First-principles data

At the CAM-B3LYP+SOC level, LaBiAl2O6 in R3 shows a theoretical band gap of 7.03 eV.
At the vdW-DF2 level, ScAgAlSn in Pmmm shows a volume of 21.5 Å3/atom.
At the PET-OMAD-S (machine-learned potential) level, delafossite AgAlO2 in R-3m shows a Hill shear modulus of 63.18 GPa, a Young's modulus (Voigt–Reuss–Hill average) of 168.1 GPa, a highest Gamma-point phonon wavenumber of the calculated cell of 683.2 cm⁻¹ and a Poisson's ratio (Hill) of 0.330.
According to r2SCAN+rVV10, Ag4BC in P4/mmm (remark: doubtful: it includes the strain energy of another functional's geometry) has a ΔH_mix relative to Ag2B (Fm-3m) and Ag2C (Fm-3m) of -4.010 meV per atom.
At the SevenNet-0+D3(BJ) (machine-learned potential) level, LuY2N3 in Imm2 shows a formation energy of -1.68 eV/atom.
According to PET-OMat-S (machine-learned potential), ZrRhCuSi2 in I-4m2 (remark: without LO-TO splitting) has a highest optical phonon frequency at Γ of 493 cm⁻¹.
At the HSE06 level, Y2ZrIr3 in P-3m1 shows a theoretical band gap of 0.00 eV.
According to HSE06, Ti2SnS5Se in P3m1 (remark: doubtful: it includes the strain energy of another functional's geometry) has a formation energy of -1.07 eV/atom.
According to PET-OMat-S (machine-learned potential), ordered Ge0.1Sn0.9 in R3m has a lowest q = 0 optical phonon frequency ν_opt (minus sign if imaginary) of 24.33 cm⁻¹.
At the r2SCAN level, Al4NPAs2 in P-42m (+2% equibiaxial strain in (001)) shows a total energy per atom referenced to zero strain of 6.937 meV per atom and an avg. in-plane stress (+ = tension) of 2.952 GPa.
According to r2SCAN, Ta8Ge3C in P422 (remark: without LO-TO splitting) has a highest optical phonon frequency at Γ of 337 cm⁻¹.
At the r2SCAN+SOC level, Hf2CuAl in Pmmm shows a formation energy of -0.20 eV/atom.
According to r2SCAN, ordered InP0.8As0.2 in I-4m2 has a theoretical band gap of 0.81 eV.
According to r2SCAN, Cs3RbCu2P2 in Pm (-2.4% equibiaxial strain in (100)) (remark: without LO-TO splitting) has a highest optical phonon frequency at Γ of 341 cm⁻¹.
At the WC level, ZrSi in Fm-3m shows a formation energy of -0.76 eV/atom. Experiment gives ZrSi (orthorhombic) a formation enthalpy of -35.4 kcal/mol, or -0.768 eV/atom.
At the evGW0@PBEsol level, RbMgRhCl6 in P312 shows a theoretical band gap of 4.44 eV.
According to LDA+U, Cu2InGaO4 in C2/m has an electron effective mass of 0.39 m0.
According to r2SCAN, Au4Ni3 in I4/mmm has an electronic DOS in a window of about ±0.2 eV centered on the Fermi energy of 0.740 states/eV per atom, a spin polarization P close to the Fermi level of -21.68 % and a largest local magnetic moment (spin contribution) of 0.749 μB.
According to Stillinger-Weber (force field), Zn4S3Se in Amm2 has a volume of 20.8 Å3/atom.
At the r2SCAN level, ZnIn2SiO6 in R-3 shows a theoretical band gap of 2.42 eV.
At the PBEsol level, Al3B2P4Sb in R3m (at the lattice parameters of Al3B2As4Sb) shows a lowest q = 0 optical phonon frequency ν_opt (minus sign if imaginary) of 48.05 cm⁻¹.
According to MACE-MPA-0 (machine-learned potential), ordered Cd0.4Zn0.6Te in I-4m2 (at the lattice parameters of Mg2Zn3Te5) has a lowest q = 0 optical phonon frequency ν_opt (minus sign if imaginary) of 29.40 cm⁻¹.
At the r2SCAN level, ThSi2-type YSi2 (under biaxial strain of +1.5% in the (001) plane, other dimensions fixed) (remark: without LO-TO splitting) shows a highest optical phonon frequency at Γ of 398 cm⁻¹.
At the LDA level, B3N2P in C222 (at 6 GPa) shows a volume of 7.4 Å3/atom.